DFT results

formula & symmetry & system & functional & remark & result \\
\hline
rhombohedral InGeSb & R-3m & - & PET-OMAD-S (machine-learned potential) & metallic, and in good metals electrons carry most of the heat; the lattice part leaves out scattering by electrons, so may be too high & lowest optical phonon at the zone centre (negative if imaginary) 30.55 cm⁻¹; mean lattice thermal conductivity at 300 K 5.311 W/(m K); lattice thermal conductivity across the c axis at 300 K 5.307 W/(m K); lattice thermal conductivity along the c axis at 300 K 5.319 W/(m K); mean lattice thermal conductivity at 300 K with a single isotope of each element 5.360 W/(m K) \\
orthorhombic B$_{5}$N$_{3}$PAs & Imm2 & (100) biaxial strain, ε = +1.5% & DFT (r2SCAN) & - & longest distance from As to its first shell of neighbours 1.980 Å; strain normal to the (100) plane -0.473 % \\
orthorhombic ordered SrRu$_{2}$GeAs$_{0.5}$P$_{0.5}$ & Amm2 & - & hybrid DFT (HSE06) & doubtful & density of states within about 0.2 eV of the Fermi level 0.323 states/eV per atom \\
ZnGePAs & R3m & - & hybrid DFT (HSE06) & doubtful: it includes the strain energy of another functional's geometry & formation energy -0.2 eV/atom \\